Pt2Mo-type Ni2Mo, (001) in-plane biaxial strain of -3% / PET-OMAD-S (machine-learned potential) / lowest zone-center optical phonon frequency (negative if imaginary): 187.9 cm-1
PdPt2Ni (space group P4/mmm) / PBEsol+DMFT / maximum dynamically screened moment of a d shell in the paramagnetic state: 0.374 μ_B / largest instantaneous d-electron local moment: 1.077 μ_B / ratio of the quasiparticle effective mass to the band mass: 1.387